Computed values

Within HSE06, the BaMn₂P₂ (103) surface [I4/mmm, No. 139] (outermost layer Mn, subsurface P, from the bulk band edges) is found to have an electron affinity (EA) of 2.85 eV.
Within r2SCAN, the (10-11) surface of La2Si3O9 [P63/m] (ending in SiO over O, from the bulk band edges) is found to have an electron affinity (EA) of 1.76 eV.
The (130) surface of CaAlO(BO3) [Ccc2] (ending in O over Ca (out of CaB), B (out of CaB), O and 3 O, from the bulk band edges) was studied in HSE06, where its electron affinity (EA) equals 1.18 eV.
the Sr₂FeRuO₆ (201̄) surface [C2/m, No. 12] (outermost layer half a layer of Fe, subsurface SrO₂, from the bulk band edges) was studied in HSE06, where its electron affinity (EA) equals 2.50 eV.
When V2O5 (Pmmn) is measured, the electron affinity is 6.46 eV. Within HSE06, the V₂O₅ (311) surface [C2/m, No. 12] (outermost layer half a layer of O, subsurface V, half a layer of O and O, from the bulk band edges) is found to have an electron affinity (EA) of 6.18 eV.
Within HSE06, the Rb₄CdBr₆ (011̄2) surface [R3̄c, No. 167] (outermost layer half a layer of Rb, subsurface Br, from the bulk band edges) is found to have an electron affinity (EA) of 0.78 eV.
Within HSE06, the Rb₃SmP₂S₈ (102̄) surface [P2₁, No. 4] (outermost layer S, subsurface 2 S, from the bulk band edges) (remark: 4f levels left out) is found to have an electron affinity (EA) of 2.44 eV.
the Cu₂CdGeSe₃S (010) surface [Cm, No. 8] (outermost layer CuSe, subsurface CuSe, from the bulk band edges) was studied in r2SCAN, where its electron affinity (EA) equals 5.31 eV.
Within HSE06, the Sr₂Cr₃O₈ (010) surface [P1̄, No. 2] (outermost layer O, subsurface O and Sr, from the bulk band edges) is found to have an electron affinity (EA) of 3.44 eV.
Within HSE06, the (001) surface of Co(OH)2 [C2/m] (ending in H over O, from the bulk band edges) is found to have an electron affinity (EA) of -0.41 eV.
Within r2SCAN, the BaAgSF (101) surface [P4/nmm, No. 129] (outermost layer Ba, subsurface AgF, from the bulk band edges) is found to have an electron affinity (EA) of 1.18 eV.
the layered perovskite NaLaTiO₄ (100) surface (outermost layer NaLaTiO₄, subsurface NaLaTiO₄, from the bulk band edges) was studied in HSE06, where its electron affinity (EA) equals 1.49 eV.
Within r2SCAN, the (100) surface of Ba2InNbO6 [Fm-3m] (ending in InNbO4 over O, from the bulk band edges) is found to have an electron affinity (EA) of 2.17 eV.
Within r2SCAN+U, the (10-14) surface of alpha-NaFeO2 [R-3m] (ending in O over NaFe, from the bulk band edges) is found to have an electron affinity (EA) of 2.87 eV.
Within r2SCAN, the (001) surface of Na3BS3 [C2/c] (ending in half a plane of Na over BS3, from the bulk band edges) is found to have an electron affinity (EA) of 1.02 eV.
Within HSE06, the AgCuInF₆ (110) surface [C2/c, No. 15] (outermost layer CuF₂ (out of CuInF₃), subsurface F, InF (out of CuInF₃) and Ag₂F₄, from the bulk band edges) is found to have an electron affinity (EA) of 2.86 eV.